Task: estimate the r2SCAN meta-GGA result for Fe$_2$Co$_2$PtNi$_7$ [Pmm2] (remark: doubtful: it includes the strain energy of another functional's geometry).
Answer: heat of formation -0.1 eV/atom